DFT results

crystal, case, theory, remark, E_f (q = 0) [eV], E_f (q = -2) [eV]
O_i in low-density a-InGaZnO4 (ρ = 4.75 g/cm³), "site with a peroxide configuration at q = 0, O–Ga and O–Zn bonds of 1.91 and 2.03 Å on one O and 1.89 and 2.20 Å on the other, respectively, EF at the CBM, referenced to ½O2", DD-PBE0, "a learned potential made the glass; not checked against measurements, and a related check on crystals missed; one site in one model", 0.99, -2.21